ZnWO4 (C2/c) by r²SCAN+rVV10 → lowest optical-branch frequency at the BZ center (negative for an imaginary mode) 70.38 cm⁻¹